crystal	functional	remark	interfacial cleavage energy [J m⁻²]	min(W_sep, 2γ_metal) [J m⁻²]	θc [°]
film of Pt3Sn(111) on polar orthorhombic hafnia-structured ZrO2(110)	r2SCAN+rVV10	this method failed a lab check: a work of adhesion's change between two substrates	1.50	1.50	96.9